Crystal & Symmetry & System & Method & Remark & Result \\
\hline
hexagonal carborundum (SiC) & P63mc, No. 186 & vanadium on the silicon sublattice at the Si core of a basal 30° Shockley partial, 4H polytype, Burgers vector 1/3⟨1-100⟩, line along ⟨11-20⟩, glide plane (0001), core structure: glide set, with its core atoms paired along the line, one defect per 12.3 Å of line & r2SCAN meta-GGA & not checked against measurements & core-site defect level (+1/0) above bulk E_v 0.80 eV; core-site defect level (0/-1) above bulk E_v 1.71 eV; +1/0 charge-state transition energy in the bulk crystal, away from the dislocation, referenced to the bulk valence band edge 0.98 eV; 0/-1 charge-state transition energy in the bulk crystal, away from the dislocation, referenced to the bulk valence band edge 1.76 eV \\
cubic elemental silicon (Si) & Fd-3m, No. 227 & interstitial N at the perfect 60° dislocation, Burgers vector 1/2⟨110⟩, line along ⟨110⟩, glide plane (111), core structure: glide set, with a 5/7 ring and its core atoms paired along the line, one defect per 15.4 Å of line & r2SCAN meta-GGA & not checked against measurements & +1/0 charge-state transition energy in the bulk crystal, away from the dislocation, referenced to the bulk valence band edge 0.24 eV; 0/-1 charge-state transition energy in the bulk crystal, away from the dislocation, referenced to the bulk valence band edge 0.57 eV \\
cubic gallium monoarsenide (GaAs) & F-43m, No. 216 & manganese on the gallium sublattice at the Ga-core 30° Shockley partial dislocation, Burgers vector 1/6⟨112⟩, line along ⟨110⟩, glide plane (111), core structure: glide set, with its core atoms paired along the line, one defect per 16.0 Å of line & r2SCAN meta-GGA & not checked against measurements; includes the potential of a charged line, which depends on the cell & core-site defect level (+1/-1) above bulk E_v 0.42 eV \\